| crystal | symmetry | system | theory | result |
|---|---|---|---|---|
| Ti₃CN₂ | P3̄m1 | - | BLYP | density of states within about 0.4 eV of the Fermi level 0.379 states/eV per atom |
| Sn2SSe | R-3m | (11-20) surface, 4.1 Å film | optB88-vdW | electron affinity 3.64 eV |
| HfTi₂ZrO₈ | P422 | - | PBEsol | energy of formation -3.36 eV/atom |
| Ge₃Si₃P₄As₂ | - | Sn at the As position (next to 2 Ge and 1 Si) in a sheet, 1-in-6 replacement | PBEsol | lattice constant a 3.558 Å; lattice constant b 21.15 Å; height between the outermost atoms 5.532 Å; mean distance from the doped site to its 3 nearest neighbours 2.710 Å; change in area per atom -0.468 % |